Computed values

| Formula | System | Functional | Longest Al-N bond length within the adsorbate [Å] | Longest C-N bond length within the adsorbate [Å] |
|---|---|---|---|---|
| Al(CH3CH(CH2)CH3)(iPr-amd) adsorbed on Al/Cu-terminated η2-CuAl(001) (axes b < c < a) | iPr-amd: N,N'-diisopropylacetamidinate | rev-vdW-DF2 | 1.99 | 1.56 |